DFT results

Within harmonic transition-state theory on RPBE//rev-vdW-DF2, the reaction SiI3OC(CH3)(CHC(CH3)(O))* → SiI2OC(CH3)(CHC(CH3)(O))* + I* on Si-terminated MnP-type RhSi(011) (axes b < a < c) (remark: a lower, chelated state may have been missed) is found to have a log10 of the forward rate constant in s⁻¹ (200 °C) of 9.9, a log10 of the forward rate constant in s⁻¹ (300 °C) of 10.5 and a log10 of the forward rate constant in s⁻¹ (400 °C) of 10.9.
the reaction Al(CH3)Cl* → Al(CH3)* + Cl* on Al/Ir-terminated IrAl(110) was studied in harmonic transition-state theory on r2SCAN+rVV10//rev-vdW-DF2 (remark: the same calculation in rev-vdW-DF2 missed its lab check on barriers), where its log10 of the forward rate constant in s⁻¹ (200 °C) equals 11.0, its log10 of the forward rate constant in s⁻¹ (300 °C) equals 11.3, its log10 of the forward rate constant in s⁻¹ (400 °C) equals 11.5 and its log10 of the backward rate constant in s⁻¹ (300 °C, per site at unit coverages) equals 10.8.
Within harmonic transition-state theory on RPBE//rev-vdW-DF2, the Si₂H₆(a) → SiH₃SiH₂(a) + H(a) step on the C49-TiSi₂(021) slab terminated by Si (bulk cell with a < c < b) (remark: the reactant is unbound in this method, so this means little) is found to have a log10 of the forward rate constant in s⁻¹ (200 °C) of 11.9, a log10 of the forward rate constant in s⁻¹ (300 °C) of 12.0 and a log10 of the forward rate constant in s⁻¹ (400 °C) of 12.1.
the reaction Si(CH3)2(N(C(CH3)(NCH3))(CH3))* → Si(CH3)(N(C(CH3)(NCH3))(CH3))* + CH3* on Ru(0001) was studied in harmonic transition-state theory on r2SCAN+rVV10//rev-vdW-DF2 (remark: the same calculation in rev-vdW-DF2 missed its lab check on barriers), where its log10 of the forward rate constant in s⁻¹ (200 °C) equals 9.0, its log10 of the forward rate constant in s⁻¹ (300 °C) equals 9.7, its log10 of the forward rate constant in s⁻¹ (400 °C) equals 10.3 and its log10 of the backward rate constant in s⁻¹ (300 °C, per site at unit coverages) equals 3.5.
Within harmonic transition-state theory on rev-vdW-DF2, scission of surface-bound C₂H₅ into surface-bound CH₃ and CH₂ on Mo(321) (remark: this method missed its lab check on barriers) is found to have a log10 of the forward rate constant in s⁻¹ (200 °C) of -0.2, a log10 of the forward rate constant in s⁻¹ (300 °C) of 2.2, a log10 of the forward rate constant in s⁻¹ (400 °C) of 3.9 and a log10 of the backward rate constant in s⁻¹ (300 °C, per site at unit coverages) of -1.6.
Ti(N(CH₃)₂)2Cl₂* + AlH₃* → Ti(N(CH₃)₂)2Cl* + AlH₃Cl* on the Al-terminated Al₃Ti(110) surface was studied in harmonic transition-state theory on RPBE//rev-vdW-DF2, where its log10 of the forward rate constant in s⁻¹ (200 °C, per site at unit coverages) equals 5.4, its log10 of the forward rate constant in s⁻¹ (300 °C, per site at unit coverages) equals 6.8, its log10 of the forward rate constant in s⁻¹ (400 °C, per site at unit coverages) equals 7.7 and its log10 of the backward rate constant in s⁻¹ (300 °C, per site at unit coverages) equals 2.6.
the reaction SiI3CH2CHCH2* → CH2CHCH2* + SiI3* on Ni/Si-terminated NiSi(111) was studied in harmonic transition-state theory on r2SCAN+rVV10//rev-vdW-DF2 (remark: the same calculation in rev-vdW-DF2 missed its lab check on barriers), where its log10 of the forward rate constant in s⁻¹ (200 °C) equals -1.8, its log10 of the forward rate constant in s⁻¹ (300 °C) equals 1.0, its log10 of the forward rate constant in s⁻¹ (400 °C) equals 3.0, its log10 of the backward rate constant in s⁻¹ (300 °C, per site at unit coverages) equals -13.0 and its log10 of the reaction probability per collision from the gas (300 °C) equals -0.8.
scission of surface-bound Al(CH₃)₃Cl into surface-bound Al(CH₃)₂Cl and CH₃ on Rh(211) was studied in harmonic transition-state theory on optB88-vdW//rev-vdW-DF2 (remark: the same calculation in rev-vdW-DF2 missed its lab check on barriers; a pose with a barely broken bond is lower), where its log10 of the forward rate constant in s⁻¹ (200 °C) equals 12.6, its log10 of the forward rate constant in s⁻¹ (300 °C) equals 12.7 and its log10 of the forward rate constant in s⁻¹ (400 °C) equals 12.8.